## La₃IrIn₂ [Cmmm]
r2SCAN results
ε2 at 3 eV excluding the intraband (Drude) term: 11
ε2 at 5 eV excluding the intraband (Drude) term: 7.4